Calculated properties

formula  space group  case  theory  remark  E<sub>f</sub> [eV per atom]  lab value
TaMo2  I4/mmm  -  DFT-PBEsol  doubtful: it includes the strain energy of another functional's geometry  -0.16  -
In2PN  R3m  -  DFT-r2SCAN  -  -0.04  -
GeGa2Sb2Te7  P3m1  -  SevenNet-0 (machine-learned potential)  doubtful: it includes the strain energy of another functional's geometry  -0.17  -
NbRu  Cmmm  -  DFT-PBEsol  -  -0.06  -
IrPt3Si4  Pm  -  DFT-r2SCAN  -  -0.74  -
Ga2InBN4  Pm  -  DFT-PBEsol  -  -0.36  -
BiSbTe3  -  sheet  DFT-PBE  doubtful: it includes the strain energy of another functional's geometry  -0.15  -
scandium zinc boride ScZn<sub>3</sub>B  Pm-3m, no. 221  -  DFT-PBE  -  0.22  -
Ge3SiO8  Cmmm  -  DFT-r2SCAN  doubtful: it includes the strain energy of another functional's geometry  -2.10  -
molybdenum rhenium sulfide MoReS<sub>4</sub>  R3m, no. 160  -  optB88-vdW  -  -0.76  -
SnCd<sub>4</sub>SeTe<sub>4</sub>  R3m, no. 160  -  rev-vdW-DF2  -  -0.33  -
GeTe (germanium telluride)  P6<sub>3</sub>/mmc, no. 194  -  LAK  -  0.17  GeTe (R3m): formation enthalpy = -33.5 kJ/mol
RbO4I  F-43m  -  DFT-PBEsol  doubtful: it includes the strain energy of another functional's geometry  -0.50  -
magnesium chromium vanadium oxide MgCrVO<sub>5</sub>  C2/c, no. 15  -  PBE+U  -  -2.32  -
calcium vanadium iron oxide Ca<sub>6</sub>V<sub>3</sub>FeO<sub>12</sub>  R32, no. 155  -  PBE+U  -  -2.85  -
yttrium aluminum nitride YAl<sub>3</sub>N<sub>4</sub>  P3m1, no. 156  -  DFT-PBEsol  -  -1.37  -